AlCRuY2 (space group P4/mmm), Ru-99 Mossbauer data by DFT (r2SCAN) -> isomer shift against Ru metal (Ru) -0.12 mm/s, quadrupole coupling (Ru) -1.73 mm/s, field gradient Vzz (Ru) -22.4 ×10²¹ V/m², field gradient's asymmetry (Ru) 0.00
CuNiSiSr (space group P-3m1) by DFT (r2SCAN) -> unscreened plasma energy of free electrons 4.81 eV, least unscreened plasma energy over polarisations 1.43 eV, lowest plasmon 12.41 eV, plasmonic quality −ε1/ε2 at 633 nm 0.29, sunlight absorbed by an opaque piece 42 %, daylight through a 10 nm film 40 %
Mn2NNiPt (space group P4/mmm) by DFT (r2SCAN) -> field gradient Vzz (Mn) -6.13 ×10²¹ V/m², field gradient's asymmetry (Mn) 0.02, quadrupole coupling size (Mn) 48.9 MHz, highest NQR line (Mn) 14.7 MHz, field gradient Vzz (Ni) 1.87 ×10²¹ V/m², field gradient's asymmetry (Ni) 0.00
Sc4NbRu5 (space group P4/mmm) by DFT (r2SCAN) -> mean interband ε2 from 800 to 2500 nm 17
SrAg6In2 (space group P4/mmm) by DFT (r2SCAN) -> width of hyperbolic range 0.00 eV, mean interband ε2 from 800 to 2500 nm 44
Li2CaGeO4 (space group I-42m) by DFT (r2SCAN) -> gap slope with pressure 46.6 meV/GPa, calculated gap slope with log volume -4.01 eV, calculated least direct gap slope with log volume -4.86 eV, hydrostatic bulk modulus 85.9 GPa
C2H6ClCuSe (space group P21/c) by hybrid DFT (HSE06) -> calculated band gap 4.10 eV
MgBe13 (space group Fm-3c) by DFT (r2SCAN) -> energy of formation 0.00 eV per atom